[DFT-PBEsol] Si_Al at the Al3Sc(111)//Ti(0001) CSL interface, one solute atom per 0.87 nm², with Ti strained -1.6% and -1.6% to fit a 1:4 surface-cell match at 0° rotation (remark: the same calculation in r2SCAN missed its lab check; an idealized interface, with no sites tried inside the Ti; a lower structure may exist; a lower, rearranged form isn't counted; the conductor would break within itself first): Rice-Wang change in work of separation per solute atom, solute on the Ti fracture surface (negative if embrittling) = 1.05 eV
[DFT-HSE06] β-trisilicon tetranitride, Mg–H defect pair (Mg_Si–H_i), charge 0, spin 1/2, about Cs symmetry, nucleus: N with 3 Si at 1.74 to 1.77 Å, 2.83 Å from the atom with the most spin, mean of 2 alike: p-projected spin magnetization within the atom's PAW sphere = 0.066 electrons
[ωB97M-V/SMD//B3LYP-D4] the aqueous oxidation of the Si-Si bond of Si(OH)3-SiH3 (a cluster model of silicon) by peracetic acid, 3 further explicit waters, etchant at 1 mol/L, multistep oxidation (remark: this method missed its lab check): Eel(reactant complex) − Eel(separated reactants) = -44.8 kJ mol⁻¹, ΔE‡_el (separated reactants → TS1, Si-O bond formation) = 17.6 kJ mol⁻¹, electronic energy ΔE of the addition intermediate referenced to the free reactants = -8.0 kJ mol⁻¹, electronic energy of the second transition state relative to the separated reactants (Si-O forms, Si-Si breaks and O-O breaks) = 7.0 kJ/mol, electronic energy of the post-reaction complex with respect to the separated reactants = -605.9 kJ mol⁻¹
[transition-state theory on ωB97M-V//r²SCAN+rVV10] amorphous Al2O3 with 7.2 OH per nm², reaction O-H* + Ru(EtCp)(dmpd) → O-Ru(EtCp)* + Hdmpd (Ru(EtCp)(dmpd) = (2,4-dimethylpentadienyl)(ethylcyclopentadienyl)ruthenium), 1.11 nm² cell, gas at 10 Pa (remark: r2SCAN+rVV10 missed its lab check on sticking probabilities; crowded by its periodic images; one patch of a glass that a learned potential made; the slab has a lower form): activation energy for reaction out of the adsorbed state from the Arrhenius equation at 250 °C = 1.35 eV, log10[k(250 °C)/s⁻¹] for the adsorbed precursor state reacting = -1.3, log10 of the backward rate constant (s⁻¹) at 250 °C = 9.4, log10 of the reactive sticking probability at 250 °C = -7.8